First-principles data

r2SCAN+rVV10 run on cluster of 6 Nb atoms on a 1L h-BN sheet, lowest heaped or upright form finished: minimum Nb–Nb distance within the cluster = 2.26 Å, nearest-neighbor distance to a surface N atom = 2.34 Å, Q_Bader of the cluster = 1.10 e, cluster net spin magnetic moment from Hirshfeld analysis = 0.0 μB, cluster adhesion energy referenced to the unrelaxed gas-phase cluster in its supported shape (positive means bound) = 2.51 eV